Computed values

When Bi$_{6}$ZnO$_{4}$(AsO$_{4}$)$_{4}$ in P1 is calculated with r2SCAN meta-GGA, the effective mass of holes at an angle of 20° to [111] is 5.5 m_e, the effective mass of holes at an angle of 12° to [1$\bar{1}$1] is 8.3 m_e and the effective mass of holes at an angle of 18° to [10$\bar{1}$] is 18 m_e.

We ran r2SCAN meta-GGA on the yttrium cobalt telluride Y$_{6}$Co$_{2}$Te in Immm and found that its ω$_{p}$ is 1.32 eV, its root-mean-square Fermi velocity is 1.86 ×10⁵ m/s, its product of resistivity and mean free path is 57.6 ×10⁻¹⁶ Ω m², its smallest principal plasma frequency is 1.20 eV, its largest principal value of ω$_{p}$ is 1.45 eV and its resistivity–mean free path product along the best axis is 47.5 ×10⁻¹⁶ Ω m².